According to HSEsol, Cs1 Na1 Te1 (P4/nmm) has a total magnetic moment per atom of 0.00 μB/atom.
According to r2SCAN, Cu1 P1 Se3 Tl1 (P21/c) has a formation energy of -0.32 eV/atom.
According to r2SCAN, vanadium dioxide(M1) (P21/c) (treated as non-magnetic) has a theoretical minimum direct energy gap of 0.58 eV.
According to r²SCAN+rVV10, Ge1 K1 La3 S3 (R3m) has an atomic volume of 28.6 Å^3/atom.
At the r2SCAN level, TbInS3 (Cmcm) shows a formation energy of -1.58 eV/atom.
At the PBE level, Fe1 Ir1 Ni2 (P4/mmm) shows an atomic volume of 12.2 Å^3/atom.
At the PBE level, LiErPtSn (P63mc) shows a ρ_calc of 10.47 g/cm3, an energy above the convex hull of competing phases of 90 meV/atom and a D(E_F) of 0.09 per eV per atom.
According to r²SCAN+rVV10, NbTe2IBr5 (P-1) has a ρ_calc of 4.84 g/cm3 and an atomization energy per atom of 2.94 eV/atom.
According to r2SCAN, VMnGe (Pmmn) has a ρ_calc of 7.00 g/cm3, an atomization energy per atom of 4.18 eV/atom and a D(E_F) of 0.558 per eV per atom.
At the r2SCAN level, Br2 O3 Si2 (R3) shows a total magnetic moment per atom of 0.00 μB/atom.
At the PBE level, Ag1 Lu1 S2 (R-3m) shows a formation energy of -1.29 eV/atom.
According to PBEsol+DMFT at 600 K with a fixed double counting, Au2 Mn1 (Pnma) (double counting: fixed, kelvin: 600) has a minimum of the magnetic-ion character at the VBM and at the CBM (DMFT, 0 if gapless or if the gap is set by a wide band) of 0.0 % and an average long-lived magnetic moment of the Mn atoms from DMFT of 3.9 μB.